DFT results

Cs2K2Zn4Sb3P in Cm, +2.4% uniaxial strain along [001]
functional: HSE06
calculated band gap: 0.62 eV

Fe2CoGe in F-43m, -1% biaxial strain in the (110) plane
functional: MACE-MPA-0 (machine-learned potential)
strain energy Es: 2.872 meV per atom
direction-averaged in-plane stress σip (positive for tension): -3.971 GPa

HfAuSi2 in P4/nmm
functional: HSE06
lowest optical-branch frequency at the BZ center (negative for an imaginary mode): -42.48 cm^-1

Ga2Al2NSb3 in C2
functional: r2SCAN
ΔEf: -0.27 eV/atom

Y2TaNbO8 in Pnc2, at 12 GPa
functional: PET-MAD-S 1.6 (machine-learned potential)
volume per atom: 12.0 Å³/atom

Sc5Ag4Si in P4/mmm
functional: PBEsol
volume per atom: 19.0 Å³/atom

W3GeSi5 in I4mm
functional: PBEsol
DOS near EF (about ±0.2 eV): 0.105 states/eV per atom

HfTiCr4 in Pmma, -3% uniaxial strain along [100]
functional: vdW-DF3-opt2
DOS near EF (about ±0.4 eV): 0.732 states/eV per atom